- cadmium zinc sulfide CdZnS2 (space group P-4m2): vdW-DF-cx calculated electronic band gap 1.57 eV
- mercury magnesium telluride Hg3MgTe4 (space group R3m): HSE12 calculated electronic band gap 0.69 eV